WTi$_{2}$ZrC$_{4}$ (C2/m, No. 12) was studied in DFT-r2SCAN, where its density ρ equals 8.025 g/cc, its average nearest-neighbour interatomic distance equals 2.175 Å, its lattice constant a equals 10.35 Å, its lattice constant b equals 3.132 Å, its c-axis length equals 5.435 Å and its β (conventional cell) equals 100.3 °.

Ti2Rh (I4/mmm) (-3% uniaxial strain along [001]) was studied in DFT-r2SCAN, where its average lateral strain equals 0.892 %.

Ba2SrSb2 (P-3m1) was studied in DFT-PBEsol, where its lowest zone-center optical phonon frequency (negative if imaginary) equals 58.94 cm^-1.

Within DFT-r2SCAN, Zn$_{6}$CuMn (Fm$\bar{3}$m, No. 225) (remark: not the ground state) is found to have a density ρ of 7.808 g/cc, an average nearest-neighbour interatomic distance of 2.678 Å, a lattice constant a of 7.574 Å and an average distance from the Cu site to its 12 nearest neighbors of 2.678 Å.

Fe$_{8}$Co$_{2}$Mn (C2/m, No. 12) was studied in MEAM (force field), where its bulk modulus K equals 181 GPa.

HfSn$_{2}$S$_{4}$Se$_{2}$ (C2/m, No. 12) (using the Sn$_{2}$PtS$_{4}$Se$_{2}$ cell parameters) was studied in r2SCAN+D3(BJ), where its calculated band-gap energy equals 0.3 eV.

CoRb$_{3}$H$_{6}$ (Fm$\bar{3}$m, No. 225) (-1.2% (111) biaxial strain) was studied in TASK, where its onset energy of strong light absorption (abs. coeff. 10/μm) equals 5.304 eV, its reflectivity at 589 nm equals 7.392 %, its RI at 589 nm equals 1.747, its extinction coefficient κ (λ = 589 nm) equals 0.000, its RI at 193 nm equals 1.329 and its extinction coefficient κ (λ = 193 nm) equals 1.622.

MgZn2Cl6 (C2/m) (-0.75% biaxial strain in the (001) plane) was studied in DFT-HSE06, where its calculated band-gap energy equals 6.0 eV.

Ni$_{5}$CoFe$_{4}$Mn$_{2}$ (Pmm2, No. 25) (uniaxial strain ∥ [010]: +0.5%) was studied in DFT-PBEsol, where its average volume per atom equals 11 Å³ per atom.

Within DFT-PBEsol, Nb$_{2}$V$_{2}$TaSi$_{10}$ (I4/mmm, No. 139) (under an applied pressure of 5 GPa) is found to have a density of states within about 0.4 eV of the Fermi energy of 0.366 states/eV per atom.

Within PET-OMat-S (machine-learned potential), Al$_{3}$Au$_{5}$ (Cmmm, No. 65) (remark: doubtful: it relaxed to a cell whose proportions differ from the given one's by over 8%) is found to have an average volume per atom of 17 Å³ per atom.

Cu$_{2}$Ru$_{3}$Ba (P6/mmm, No. 191) was studied in DFT-r2SCAN, where its density ρ equals 9.146 g/cc, its average nearest-neighbour interatomic distance equals 2.695 Å, its lattice constant a equals 5.241 Å, its c-axis length equals 4.333 Å and its average distance from the Ru site to its 8 nearest neighbors equals 2.631 Å.

PdFr$_{2}$F$_{6}$ (Fm$\bar{3}$m, No. 225) was studied in r2SCAN+SOC (remark: doubtful), where its direction-averaged hole mass m$_{h}$ (harmonic mean) equals 2.751 m₀.

C₁₂H₁₂Cl₄AuN₂ (P1̄) was studied in r2SCAN+D3(BJ) (remark: doubtful: a missing or small moment may come from starting with too little spin, or none), where its density of states within about 0.4 eV of the Fermi energy equals 0.125 states/eV per atom.

FeUAs$_{2}$ (P4/nmm, No. 129) (uniaxial strain ∥ [100]: +2%) was studied in PBEsol+SOC, where its density of states within about 0.2 eV of the Fermi energy equals 1.456 states/eV per atom, its maximum spin magnetic moment on a single atom equals 0.092 μB and its largest magnitude of the atomic orbital moment μ$_{L}$ equals 0.126 μB.

CoSnO3 (R-3) (-1% uniaxial strain along [0001]) was studied in DFT-PBEsol, where its average volume per atom equals 11 Å³ per atom.

Tl2Ga2Se3S (Fmm2) was studied in DFT-PBEsol, where its direction-averaged hole mass m$_{h}$ (harmonic mean) equals 0.492 m₀.

PbGe3SSe3 (Cm) (-0.75% uniaxial strain along [010]) was studied in DFT-r2SCAN, where its strain-induced change in total energy equals 0.214 meV per atom and its stress along the uniaxial loading direction (positive for tension) equals -0.367 GPa.

Within DFT-r2SCAN, Sc4Sn3Ge (Pmm2) (-1% uniaxial strain along [001]) is found to have an average volume per atom of 23 Å³ per atom.

Within rVV10, C$_{26}$H$_{26}$Br$_{2}$N$_{2}$S$_{3}$ (P$\bar{1}$, No. 2) is found to have a formation energy of -0.1 eV/atom.

VBaCl$_{6}$ (R$\bar{3}$, No. 148) (120° spiral magnetic order) was studied in DFT (LDA), where its maximum spin magnetic moment on a single atom equals 0.954 μB and its energy with respect to the calculation started from parallel spins equals 49.51 meV per V atom.

Experimentally, unstrained Ga2La (P6/mmm) has a band gap of 0 eV (a metal, no gap). Ga$_{2}$La (P6/mmm, No. 191) (using the CaGa$_{2}$ cell parameters) was studied in MGGAC, where its calculated band-gap energy equals 0.0 eV.

Pb$_{2}$PtLaSi (I4mm, No. 107) (uniaxial strain ∥ [110]: -1.2%) was studied in DFT-PBEsol, where its density of states within about 0.2 eV of the Fermi energy equals 0.327 states/eV per atom, its strain-induced change in total energy equals 0.817 meV per atom and its stress along the uniaxial loading direction (positive for tension) equals -0.970 GPa.

Within DFT-r2SCAN, TiMo2TaSi4 (Pmm2) (-2.4% biaxial strain in the (100) plane) is found to have a calculated band-gap energy of 0.0 eV.

Within rVV10, C$_{3}$I$_{3}$N$_{3}$ (R$\bar{3}$c, No. 167) is found to have an electron effective mass of 1.11 m₀.

Within mBEEF, Ba2IrPdO6 (Fm-3m) (on the lattice of Ba2IrNiO6) is found to have a density of states within about 0.2 eV of the Fermi energy of 1.284 states/eV per atom.

In$_{5}$N$_{3}$As$_{2}$ (C2, No. 5) was studied in SG4, where its average volume per atom equals 20 Å³ per atom.

Within PET-OMat-S (machine-learned potential), Ni$_{2}$UB$_{2}$C (I4/mmm, No. 139) is found to have a formation energy of -0.4 eV/atom.

Within evGW0@r2SCAN, C$_{2}$F$_{4}$ (P2$_{1}$/c, No. 14) (under an applied pressure of 6 GPa) is found to have a calculated band-gap energy of 9.7 eV.

Pt$_{3}$V$_{2}$S$_{4}$Se$_{6}$ (P3m1, No. 156) (+1.5% biaxial strain parallel to (0001), zero out-of-plane strain) was studied in PBEsol+DMFT, where its maximum dynamically screened moment of a d shell in the paramagnetic state equals 1.493 μB, its largest instantaneous d-shell moment m$_{inst}$ equals 2.134 μB and its mass enhancement factor equals 2.371.

Within rev-vdW-DF2, V$_{3}$Se$_{4}$Te$_{2}$ (P3m1, No. 156) (spin-unpolarized) is found to have a density of states within about 0.4 eV of the Fermi energy of 0.891 states/eV per atom and an energy difference E − E$_{FM}$ (reference initialized as FM) of 44.10 meV per V atom.

ordered YIn$_{0.75}$Ga$_{0.25}$O$_{3}$ (P$\bar{1}$, No. 2) was studied in DFT-PBEsol, where its electron effective mass equals 0.39 m₀.